formula & space group & theory & m$_{e}$* [mₑ] \\
\hline
BeCu$_{2}$I$_{4}$ & I-42m, tetragonal & r2SCAN meta-GGA & 0.26 \\